Computed values

| Compound | Case | Method | Remark | Restoring (binding) force on the ejecting fragment at 365.72 fs [eV/Å] |
|---|---|---|---|---|
| surface-fluorinated monoclinic ZrO2(-111) (F areal density 18.0 nm⁻²) | recoil ejection of ZrF from the surface, single trajectory, E_recoil = 17.5 eV, ZrF with its bridging ligands kicked collectively along the outward normal, 3 Zr–O + 3 Zr–F + 1 F–Zr bonds to the surface, Zr depth 2.30 Å below the top atom, cell area 1.33 nm², 0 K, leaving fragment = kicked atoms + ligands still attached − any lost | r2SCAN molecular dynamics | may be off, as the trajectory didn't conserve energy well | 1.33 |